{"compound": "ordered W0.25Mo0.75Te2", "space_group": "P-6m2", "system": "neutral tellurium vacancy defect (site 2 of 4), 36-atom supercell", "method": "DFT (LDA)", "remark": "doubtful: the moment doesn't fit the electron count, so bands are partly filled on this k-mesh", "net spin moment of the cell [μB]": 1.068, "largest spin moment on one atom [μB]": 0.320}
{"compound": "LaLuF6", "space_group": "P2/m", "system": "Hf substituting for La, 1 in 4", "method": "DFT-r2SCAN", "net spin moment of the cell [μB]": 1}
{"compound": "Al2GaB3N6", "space_group": "P3m1", "system": "silicon atom occupying a boron lattice site (site 2 of 3), 1-in-12 replacement", "method": "DFT-r2SCAN", "net spin moment of the cell [μB]": 1, "largest spin moment on one atom [μB]": 0.130}
{"compound": "Zn2TiO4", "space_group": "P4122", "system": "neutral Ti vacancy, 28-atom cell", "method": "PBEsol+U", "remark": "doubtful", "net spin moment of the cell [μB]": 4}
{"compound": "stishovite (silica)", "system": "neutral silicon vacancy defect, 24-atom supercell", "method": "DFT-PBEsol", "remark": "doubtful: the moment doesn't fit the electron count, so bands are partly filled on this k-mesh", "net spin moment of the cell [μB]": 3.072, "largest spin moment on one atom [μB]": 0.453}
{"compound": "Sr3LiSbO6", "space_group": "R-3c", "system": "neutral lithium antisite on the strontium site, 44-atom supercell", "method": "optB88-vdW", "net spin moment of the cell [μB]": 1, "largest spin moment on one atom [μB]": 0.068}
{"compound": "ordered Sn0.75Ge0.25O2", "space_group": "Cmmm", "system": "neutral tin vacancy defect (site 2 of 2), 24-atom supercell", "method": "DFT-PBEsol", "net spin moment of the cell [μB]": 3.999, "largest spin moment on one atom [μB]": 0.467}
{"compound": "MoW2S6", "system": "neutral molybdenum antisite on the sulfur site (next to 2 Mo and 1 W) in a sheet, 27-atom supercell", "method": "DFT-r2SCAN", "net spin moment of the cell [μB]": 2, "largest spin moment on one atom [μB]": 1.666}
{"compound": "KNaSbNbO6", "space_group": "F-43m", "system": "neutral sodium antisite on the niobium site, 40-atom supercell", "method": "DFT-r2SCAN", "remark": "doubtful: the moment doesn't fit the electron count, so bands are partly filled on this k-mesh", "net spin moment of the cell [μB]": 3.334, "largest spin moment on one atom [μB]": 0.330}
{"compound": "ordered Hf0.25Zr0.75O2", "space_group": "P1", "system": "neutral zirconium vacancy defect (site 3 of 3), 36-atom supercell", "method": "DFT-PBE", "net spin moment of the cell [μB]": 4, "largest spin moment on one atom [μB]": 0.671}
{"compound": "Mg2GeSiN4", "space_group": "P21", "system": "neutral Ge vacancy, 32-atom cell", "method": "DFT (LDA)", "net spin moment of the cell [μB]": 2}
{"compound": "ordered PbHf0.5Ti0.5O3", "space_group": "Pmm2", "system": "fluorine atom occupying an oxygen lattice site (site 5 of 5), F doping level: 8.33%", "method": "SCAN", "remark": "doubtful", "net spin moment of the cell [μB]": 0.001, "largest spin moment on one atom [μB]": 0.004}
{"compound": "ordered Mg0.5Cd0.5O", "space_group": "P-4m2", "system": "copper atom occupying a magnesium lattice site, 1-in-8 replacement", "method": "RPBE", "net spin moment of the cell [μB]": 1, "largest spin moment on one atom [μB]": 0.577}
{"compound": "HfZrSi2O8", "space_group": "C2/m", "system": "neutral Si vacancy, 36-atom cell", "method": "DFT (LDA)", "net spin moment of the cell [μB]": 2.001, "largest spin moment on one atom [μB]": 0.552}
{"compound": "ordered Hf0.25Zr0.5Ti0.25O2", "space_group": "C222", "system": "vanadium atom occupying a zirconium lattice site, V doping level: 25%", "method": "DFT-PBEsol", "net spin moment of the cell [μB]": 1, "largest spin moment on one atom [μB]": 0.706}
{"compound": "ordered HfS1.5Se0.5", "space_group": "P3m1", "system": "niobium atom occupying a hafnium lattice site (next to 6 S), doped at 1 in 8, biaxially strained by -1.5% in the (0001) plane", "method": "vdW-DF-cx", "remark": "doubtful", "net spin moment of the cell [μB]": 0.484, "largest spin moment on one atom [μB]": 0.283}
{"compound": "lithium peroxide", "space_group": "P-62m", "system": "chlorine atom occupying an oxygen lattice site (site 2 of 2), 1-in-18 replacement", "method": "DFT-PBE", "net spin moment of the cell [μB]": 0.999, "largest spin moment on one atom [μB]": 0.058}
{"compound": "GaIn2P3", "space_group": "P3m1", "system": "neutral phosphorus vacancy defect (next to 1 Ga and 3 In), 24-atom supercell under +0.5% (0001) biaxial strain ({111} of the parent cubic lattice)", "method": "B3LYP", "remark": "doubtful", "net spin moment of the cell [μB]": 0.500, "largest spin moment on one atom [μB]": 0.061}
{"compound": "L12 PdNi3", "system": "neutral oxygen interstitial, 32-atom supercell", "method": "DFT-PBE", "remark": "doubtful", "net spin moment of the cell [μB]": 19.12}
{"compound": "WMoS3Te", "space_group": "P3m1", "system": "neutral S vacancy (site 6 of 6), 48-atom cell", "method": "PBE+D3(BJ)", "remark": "doubtful", "net spin moment of the cell [μB]": 0.277, "largest spin moment on one atom [μB]": 0.079}
{"compound": "Ge5Si3", "space_group": "R3m", "system": "Mn substituting for Si (site 1 of 3), 1 in 12", "method": "DFT-PBEsol", "remark": "doubtful: the moment doesn't fit the electron count, so bands are partly filled on this k-mesh", "net spin moment of the cell [μB]": 3.168, "largest spin moment on one atom [μB]": 3.077}
{"compound": "HgKAs", "space_group": "P63/mmc", "system": "gallium atom occupying a mercury lattice site, 1-in-8 replacement", "method": "DFT (LDA)", "remark": "doubtful", "net spin moment of the cell [μB]": 0.000, "largest spin moment on one atom [μB]": 0.000}
{"compound": "ordered In1.5Al0.5O3", "space_group": "R3", "system": "neutral indium vacancy defect (site 3 of 3), 40-atom supercell", "method": "DFT-PBE", "net spin moment of the cell [μB]": 2.999, "largest spin moment on one atom [μB]": 0.356}
{"compound": "ordered Ge1.5Si1.5N4", "space_group": "C2", "system": "boron atom occupying a germanium lattice site (site 1 of 2), 1-in-6 replacement", "method": "WC", "net spin moment of the cell [μB]": 1, "largest spin moment on one atom [μB]": 0.043}